Simulation summary

Sc4S2TeSeH4 (space group C2/m); PET-OMAD-S (machine-learned potential); volume: 13.5 Å³ per atom
PtAlGe (space group F-43m); r2SCAN+SOC (remark: doubtful); density of states within about 0.4 eV of the Fermi level: 0.288 states/eV per atom
Nb2C (space group P-3m1), -3.6% uniaxial strain along [0001]; HSE06 hybrid DFT; volume: 13.6 Å³ per atom
MgHgSe2 (space group I-42d); r2SCAN meta-GGA; formation energy: -0.85 eV per atom
BaLa3Zn2 (space group P4mm); HISS; theoretical band gap: 0.00 eV
Co2AlGe2 (space group P-3m1); HSEsol+SOC; density of states within about 0.2 eV of the Fermi level: 0.249 states/eV per atom
Zr2AlC (space group R3m), using the Ti2AlC cell parameters; GGA-PBEsol; density of states within about 0.2 eV of the Fermi level: 0.687 states/eV per atom; mean Fermi velocity: 3.175 10⁵ m/s
titanite-type CaGe2O5 (space group C2/c); SevenNet-0 (machine-learned potential) (remark: without LO-TO splitting); highest zone-center phonon frequency: 804 cm⁻¹
In2B2P3As (space group R3m); GGA-PBEsol (remark: doubtful: the cell is unstable against strain in DFT); elastic constant C11: 97.85 GPa; elastic constant C12: 39.88 GPa; elastic constant C13: 75.08 GPa; elastic constant C33: 175.8 GPa; elastic constant C44: -5.52 GPa
Hf3ZnAl3Si2 (space group P-62m); GGA-PBEsol; density of states within about 0.2 eV of the Fermi level: 0.515 states/eV per atom; shear modulus (Hill average): 69.56 GPa; Young's modulus (Hill average): 177.9 GPa; elastic constant C11: 211.5 GPa; elastic constant C12: 99.82 GPa; elastic constant C13: 96.43 GPa
Zr2PtPdGa2 (space group P-6m2); GGA-PBEsol; density of states within about 0.2 eV of the Fermi level: 0.542 states/eV per atom; Drude plasma energy (mean over directions): 5.487 eV; Drude plasma energy (in the basal plane): 3.627 eV; Drude plasma energy (along c): 8.001 eV; resistivity times mean free path, ρλ (mean over directions): 9.941 10⁻¹⁶ Ω m²; resistivity times mean free path, ρλ (in the basal plane): 21.68 10⁻¹⁶ Ω m²
CdZn4Se4Te (space group Cm); r2SCAN meta-GGA; lowest optical phonon at the zone centre (negative if imaginary): 46.42 cm⁻¹; mean electronic relative permittivity: 6.787; long-wavelength refractive index (mean over directions): 2.605